Computed values

r2SCAN+rVV10 run on monoclinic K2LaSbS4 (No. 5), no spin finished: density = 3.52 g/cm³, cohesive energy = 4.12 eV/atom
r2SCAN run on trigonal NaCaMgSbSe (No. 156) finished: density = 3.55 g/cm³, energy above competing phases = 100 meV/atom, cohesive energy = 3.21 eV/atom
r2SCAN run on monoclinic Mg10N (No. 12) finished: density = 1.90 g/cm³, energy above competing phases = 86 meV/atom, cohesive energy = 2.11 eV/atom, states at Fermi level = 0.32 per eV per atom
r2SCAN+rVV10 run on KNb3O8 (Cmcm) finished: density = 4.14 g/cm³, energy above competing phases = 18 meV/atom, cohesive energy = 6.55 eV/atom
r2SCAN run on monoclinic K2CoPt2S4 (No. 12) finished: density = 5.20 g/cm³, energy above competing phases = 38 meV/atom, cohesive energy = 4.11 eV/atom
r2SCAN run on tetragonal ordered MgSe0.2S0.8 (No. 139) finished: density = 3.00 g/cm³, energy above competing phases = 13 meV/atom, cohesive energy = 3.91 eV/atom
r2SCAN run on rhombohedral Y2PtTe2 (No. 166) finished: density = 6.46 g/cm³, energy above competing phases = 343 meV/atom, cohesive energy = 4.91 eV/atom, states at Fermi level = 0.05 per eV per atom
r2SCAN run on monoclinic Cs2SrGeO4 (No. 14) finished: density = 5.02 g/cm³, energy above competing phases = -28 meV/atom, cohesive energy = 4.52 eV/atom
r2SCAN run on tetragonal HfO2 finished: density = 10.50 g/cm³, cohesive energy = 7.77 eV/atom; vs measured: HfO2 (monoclinic, P21/c): cohesive energy 7.81 eV per atom (atomization enthalpy at 298 K, thermochemical cycle); HfO2 (phase not stated): density 10.2 g/cm³
r2SCAN+rVV10 run on rhombohedral GeP3 (No. 166) finished: density = 3.86 g/cm³, energy above competing phases = 19 meV/atom, cohesive energy = 3.67 eV/atom, states at Fermi level = 0.20 per eV per atom
r2SCAN run on rhombohedral ZnIn6SbO12 (No. 148) finished: density = 6.82 g/cm³, energy above competing phases = 89 meV/atom, cohesive energy = 4.32 eV/atom, states at Fermi level = 0.06 per eV per atom
r2SCAN run on monoclinic MgTi2N3 (No. 12) finished: density = 4.68 g/cm³, energy above competing phases = -1 meV/atom, cohesive energy = 5.94 eV/atom, states at Fermi level = 0.29 per eV per atom